formula	space group	functional	average bond length from Ti to its 6 closest atoms [Å]
Hf4TiSnS12	P-1	r2SCAN+D3(BJ)	2.457